Computed values

At the transition-state theory on optB88-vdW//r2SCAN+rVV10 level, the reaction O-H* + BuCCH → O-(BuCCH·H)* (BuCCH = 1-hexyne) on a-SiO2 with an OH site density of 4.1 sites/nm² (10 Pa gas pressure, 1.45 nm² cell) (remark: r2SCAN+rVV10 missed its lab check on sticking probabilities; one patch of a glass that a learned potential made; the slab has a lower form) shows an Arrhenius Ea of the reaction from the adsorbed state at 250 °C of 1.30 eV, a log10 of the first-order rate constant for reaction of the adsorbed species, in s⁻¹, at 250 °C of -1.0, a log10 of the rate constant of the reverse reaction in s⁻¹ at 250 °C of -5.8 and a log10 of the reaction probability per surface collision at 250 °C of -8.3. According to transition-state theory on ωB97M-V//r2SCAN+rVV10, the reaction C3H9OSi* + H2 → C3H10OSi + H* at a full inhibitor layer of (dimethylamino)trimethylsilane (bound by SiMe3(NMe2) + H* → SiC3H9* + C2H7N; 2.7 per nm²) on a-Al2O3 with an OH site density of 7.2 sites/nm² (10 Pa gas pressure, 1.11 nm² cell) (remark: r2SCAN+rVV10 missed its lab check on layers' densities and losses; one patch of a glass that a learned potential made; the slab has a lower form) has an Arrhenius Ea of the reaction from the adsorbed state at 250 °C of 2.15 eV, a log10 of the first-order rate constant for reaction of the adsorbed species, in s⁻¹, at 250 °C of -10.5, a log10 of the rate constant of the reverse reaction in s⁻¹ at 250 °C of 9.2 and a log10 of the reaction probability per surface collision at 250 °C of -22.7. According to transition-state theory on r2SCAN+rVV10, the reaction [CH3O3S]* + Mo(CO)6 → [CH3O3S]Mo(CO)5* + CO at a full inhibitor layer of methanesulfonic acid (bound by MeSO3H + NH2* → CH3SO3* + NH3; 3.4 per nm²) on amorphous Si3N4 with 4.3×10¹⁴ cm⁻² NH2 and 4.3×10¹⁴ cm⁻² NH (10 Pa gas pressure, 1.16 nm² cell) (remark: not checked against measurements; its edge-sharing tetrahedra may be unusually reactive; one patch of a glass that a learned potential made; the slab has a lower form; with estimated vibrations) has an Arrhenius Ea of the reaction from the adsorbed state at 250 °C of 1.37 eV, a log10 of the prefactor of the reaction from the adsorbed state in s⁻¹ at 250 °C of 12.9, a log10 of the first-order rate constant for reaction of the adsorbed species, in s⁻¹, at 250 °C of -0.3, a log10 of the rate constant of the reverse reaction in s⁻¹ at 250 °C of 10.4 and a log10 of the reaction probability per surface collision at 250 °C of -11.3. At the transition-state theory on rev-vdW-DF2//r2SCAN+rVV10 level, the reaction HfCp2Me2 → Hf(C5H5)2Me* + Me* (HfCp2Me2 = bis(cyclopentadienyl)dimethylhafnium) at a full inhibitor layer of butanal (bound by butanal → C4H7O* + ½ H2; 4.0 per nm²) on bare W(110) (1.48 nm² cell, gas at 10 Pa) (remark: not checked against measurements; from a constrained structure, not a true saddle; other bonds change too; the inhibitors move aside, over an unknown barrier; the top may be a constrained point on the way into the layer; with estimated vibrations) shows an Arrhenius Ea of the reaction from the adsorbed state at 250 °C of 0.33 eV, a log10 of the first-order rate constant for reaction of the adsorbed species, in s⁻¹, at 250 °C of 8.8 and a log10 of the reaction probability per surface collision at 250 °C of -5.9. According to transition-state theory on rev-vdW-DF2//r2SCAN+rVV10, the reaction Ta(NMe2)5 → C10H29N5Ta* + H* (by C-H scission; Ta(NMe2)5 = pentakis(dimethylamido)tantalum) at a full inhibitor layer of bis(dimethylamino)dimethylsilane (bound by SiMe2(NMe2)2 → SiC6H17N2* + ½ H2; 1.9 per nm²), less one molecule per cell, on clean Ru(0001) (10 Pa gas pressure, 1.57 nm² cell) (remark: not checked against measurements; with estimated vibrations) has an Arrhenius Ea of the reaction from the adsorbed state at 250 °C of 0.29 eV, a log10 of the first-order rate constant for reaction of the adsorbed species, in s⁻¹, at 250 °C of 6.8, a log10 of the rate constant of the reverse reaction in s⁻¹ at 250 °C of 7.9 and a log10 of the reaction probability per surface collision at 250 °C of -4.0. According to transition-state theory on optB88-vdW//r2SCAN+rVV10, the reaction HfCl4 → HfCl3* + Cl* at a full inhibitor layer of acetylacetone (enol) (bound by Hacac → C5H7O2* + ½ H2; 3.4 per nm²) on bare TiN(100) (1.78 nm² cell, gas at 10 Pa) (remark: not checked against measurements; from a constrained structure, not a true saddle; with estimated vibrations) has an Arrhenius Ea of the reaction from the adsorbed state at 250 °C of 0.88 eV, a log10 of the first-order rate constant for reaction of the adsorbed species, in s⁻¹, at 250 °C of 3.1, a log10 of the rate constant of the reverse reaction in s⁻¹ at 250 °C of 9.5 and a log10 of the forward rate per site in s⁻¹ at 250 °C, ignoring the reverse reaction of -5.5.